Computed values

r2SCAN on HSE06 geometries gives a F substitutional on O paired with a F interstitial in baddeleyite (zirconium(IV) oxide) (charge +1, spin 1/2, on the O site with 3 Zr at a mean 2.09 Å, about C1 symmetry, nucleus: Zr with 7 O at 2.06 to 2.27 Å, 2.16 Å from the atom with the most spin) a quadrupole coupling eQVzz/h of ⁹¹Zr of 16.9 MHz and a net spin on the atom (in its Voronoi cell) of -0.016 electrons.